First-principles data

1. monoclinic yttrium oxyhydroxide: DFT (r2SCAN) high-frequency dielectric constant ε∞ (r2SCAN) 3.50
2. phenakite-type lithium zinc vanadate: DFT (r2SCAN) high-frequency dielectric constant ε∞ (r2SCAN) 3.33
3. Bi1 Cl6 Cs2 K1 (No. 14): DFT (r2SCAN) high-frequency dielectric constant ε∞ (r2SCAN) 2.80
4. F6 Rb2 Se1 (No. 225): DFT (r2SCAN) high-frequency dielectric constant ε∞ (r2SCAN) 2.27